Computed values

Compound	Symmetry	Case	Functional	Change in volume [%]
Sn$_{2}$PtSSe$_{5}$	P3m1, No. 156	at 4 GPa	r²SCAN+rVV10	-8.875
Ga4AlBN6	R3	at 2 GPa	hybrid DFT (HSE06)	-0.889
GeSiC2	P-4m2	at 10 GPa	DFT (r2SCAN)	-4.286
HfTiAu$_{2}$	P4mm, No. 99	at 2.5 GPa	DFT (r2SCAN)	-1.569
MgCd$_{2}$S$_{2}$Te	P3m1, No. 156	at 3 GPa	hybrid DFT (HSE06)	-5.270
beta-KrF$_{2}$	P4$_{2}$/mnm, No. 136	at 0.5 GPa	r²SCAN+rVV10	-2.674
KMgBi	P4/nmm	at 4 GPa	DFT (r2SCAN)	-12.23
HfSe2	R-3m	at 1 GPa	HSE06+D3	-4.138
Al$_{3}$P$_{2}$As	P$\bar{4}$m2, No. 115	at 1 GPa	DFT (r2SCAN)	-1.129
SnSi$_{3}$	P$\bar{3}$m1, No. 164	at 6 GPa	DFT (r2SCAN)	-6.557
CdSiN$_{2}$	I$\bar{4}$2d, No. 122	at 8 GPa	DFT (r2SCAN)	-3.766
GaAl$_{5}$P$_{6}$	P$\bar{4}$m2, No. 115	at 4 GPa	DFT (r2SCAN)	-3.989
SnGe	P$\bar{3}$m1, No. 164	at 1 GPa	DFT (r2SCAN)	-1.911
In$_{3}$GaSe$_{2}$S$_{2}$	R3m, No. 160	at 4.5 GPa	r²SCAN+D3(BJ)	-10.18
Ga$_{2}$AlN$_{2}$As	P3m1, No. 156	at 2 GPa	DFT (r2SCAN)	-1.508
InSbO$_{3}$	R3m, No. 160	at 3 GPa	DFT (r2SCAN)	-3.548
CaAl2C2	P-3m1	at 2 GPa	DFT (r2SCAN)	-1.460
InAl$_{3}$P$_{3}$Bi	P3m1, No. 156	at 3 GPa	DFT (r2SCAN)	-3.953
Tl2HgSiSe4	I-42m	at 2 GPa	hybrid DFT (HSE06)	-6.521
Rh4Ni	I4/m	at 2.5 GPa	DFT (r2SCAN)	-0.902
Cd$_{2}$Br$_{3}$Cl$_{3}$	C2, No. 5	at 0.5 GPa	DFT-PBEsol	-15.32
Pd$_{2}$Ni$_{4}$ZnCd$_{5}$	I4/mmm, No. 139	at 4.5 GPa	DFT (r2SCAN)	-3.067
SnGe$_{5}$	P3m1, No. 156	at 3 GPa	DFT (r2SCAN)	-4.210
GaAlB$_{3}$N$_{5}$	R3m, No. 160	at 5 GPa	DFT (r2SCAN)	-1.745